Calculations on Hf8Mo intermetallic (I4/mmm) (lattice fixed to that of Ta8Mo) with GAM yield a mean density of states in a window of roughly ±0.2 eV centred on EF of 1.363 states/eV per atom.
With TM, we obtain for C11H24Cl6Tl2Te2 (P-1) (remark: doubtful: it includes the strain energy of another functional's geometry) a formation energy of -0.29 eV/atom.
With r2SCAN meta-GGA, we obtain for hafnium gallium nitride (Hf8GaN4) (I4/m) (lattice fixed to that of Ti8GaN4) (remark: doubtful: the average over energy may be far from the value at the Fermi level itself, and can even change the other way) a mean density of states in a window of roughly ±0.4 eV centred on EF of 0.444 states/eV per atom.
With DFT-LDA, we obtain for barium niobium tin oxide (Ba3Nb2SnO9) (P-3m1) (under biaxial strain of +2% in the (10-10) plane, other dimensions fixed) a mean density of states in a window of roughly ±0.4 eV centred on EF of 0.300 states/eV per atom.
Calculations on SiGe (P-6m2) (-1.5% biaxial strain in the (10-10) plane) with Tersoff (force field) yield a lowest optical phonon frequency at Γ (imaginary shown as negative) of 82.62 1/cm.
Calculations on barium niobium molybdenum oxide (Ba2NbMoO6) (Fm-3m) (external pressure of 10 GPa) with OFR2 (remark: not the ground state) yield a calculated electronic band gap of 0.00 eV.
With r2SCAN meta-GGA, we obtain for Sc2Nb2Fe2SiGe3 (Cm) (under biaxial strain of +1.5% in the (100) plane, other dimensions fixed) a mean density of states in a window of roughly ±0.2 eV centred on EF of 0.654 states/eV per atom, an E_strained − E_unstrained of 7.302 meV per atom and a mean in-plane normal stress in the tension-positive convention of 4.726 GPa.
With r2SCAN meta-GGA, we obtain for MgCu2TiTe4 (Fmm2) a mean atomic volume of 28.7 A^3/atom.
Calculations on MgCo2AsP (I4mm) with PBEsol+DMFT yield a maximum PM-phase persistent d-shell moment of 0.218 μB, a largest instantaneous d-shell magnetic moment of 1.354 μB and an effective mass enhancement of 1.379.
With RPA@r2SCAN, we obtain for AgNCO (P21/m) a formation energy of -0.21 eV/atom. In experiments on it, the formation enthalpy is -21.2 kcal/mol (cyanate, single crystal).
Calculations on Sc3Cd2In (P4/mmm) (-1.2% biaxial strain in the (100) plane) with BEEF-vdW yield a mean atomic volume of 22.5 A^3/atom.
Calculations on cadmium lead oxide (Cd3Pb5O8) (Cm) with MACE-MPA-0 (machine-learned potential) (remark: without LO-TO splitting) yield a highest phonon wavenumber at q = 0 (without LO–TO splitting) of 463 1/cm.